a parallel bilayer of WSi2N4 midway between AbBcBbA BcCaCcB and AbBcBbA CaAbAaC stacking (vertical pressure Pz = 2 GPa, site labels in bottom-up order, uppercase anions) was studied in HSE06-D3(BJ) on r2SCAN+rVV10 geometries (remark: not checked against measurements; sensitive to the layer spacing, which this method didn't relax), where its energy (enthalpy) relative to AbBcBbA BcCaCcB stacking equals 25.41 meV per unit cell.